YCo3As3 (space group Ama2) | PBE | formation energy per atom -0.4 eV atom⁻¹
Sr2BiTaO6 (space group No. 14) | PBEsol | formation energy per atom -2.5 eV atom⁻¹
Ga3AlO6 (space group No. 8) | r2SCAN+D3(BJ) (remark: doubtful: it includes the strain energy of another functional's geometry) | formation energy per atom -2.4 eV atom⁻¹
AgAlPt2F12 (space group No. 2) | PET-MAD-S 1.6 (machine-learned potential) | formation energy per atom -2.1 eV atom⁻¹